Calculations on Rh_{Hf} in monoclinic HfO2 (total spin moment of 2 μB in the +1 charge state and 1 μB in the 0 charge state) with DD-r²SCAN (remark: the spin is unsure; the carrier changes its orbital on the way; the host also self-traps holes; from an extrapolated curve; such barriers missed their lab check, and real ones can be far lower) yield a classical thermal barrier for hole capture from the 1D configuration-coordinate model, starting charge state 0 of 0.11 eV.

Calculations on Sb_{N} in GaN (total spin moment of 1 μB in the +1 charge state and 0 μB in the 0 charge state) with r²SCAN (remark: from an extrapolated curve; such barriers missed their lab check, and real ones can be far lower) yield a classical thermal barrier for hole capture from the 1D configuration-coordinate model, starting charge state 0 of 0.02 eV.

Calculations on Re_{Si} in Si (total spin moment of 1 μB in the 0 charge state and 0 μB in the -1 charge state) with r²SCAN (remark: from an extrapolated curve; such barriers missed their lab check, and real ones can be far lower) yield a classical thermal barrier for hole capture from the 1D configuration-coordinate model, starting charge state -1 of 0.17 eV.

With r²SCAN, we obtain for the P_{C}–V_{Si} pair in 4H-SiC (space group P6_3mc, #186) (Si on h and C on k, m = 0 μB at charge -1, m = 1 μB at charge -2, q = -2 in a metastable configuration) (remark: the same atoms are lower as another defect; such barriers missed their lab check, and real ones can be far lower) a classical barrier to electron trapping by the defect in charge state -1, from configuration-coordinate curves of 0.00 eV, a Marcus barrier for electron capture in charge state -1 of 0.00 eV and an Eb (Marcus), hole capture, q = -2 of 1.65 eV.